First-principles data

crystal	space group	method	remark	result
SrZrSi2O7	P21/c	HSE06 hybrid DFT	-	calculated lowest direct bandgap 6.74 eV; calculated E_gap with SO coupling 6.72 eV
Ca3FP2	C2/c, monoclinic	HSE06 hybrid DFT	-	calculated lowest direct bandgap 2.17 eV; calculated E_gap with SO coupling 1.95 eV
Li4PTe	P-1, triclinic	HSE06 hybrid DFT	-	calculated lowest direct bandgap 2.43 eV; calculated E_gap with SO coupling 2.33 eV; calculated lowest direct bandgap including spin-orbit interaction 2.43 eV
CuO5TiZr	P212121, orthorhombic	HSE06 hybrid DFT	-	calculated lowest direct bandgap 3.88 eV
layered perovskite O7Pr2Ti2	-	r2SCAN meta-GGA	4f levels left out	calculated lowest direct bandgap 3.35 eV
Ca7NbSi4O17F	Pc	r2SCAN meta-GGA	-	calculated lowest direct bandgap 4.39 eV
C7H17EuO11	P-1, triclinic	HSE06 hybrid DFT	-	calculated lowest direct bandgap 3.17 eV
NH4Gd(C2O4)2·H2O	P2/c, monoclinic	r2SCAN+rVV10	-	calculated lowest direct bandgap 3.58 eV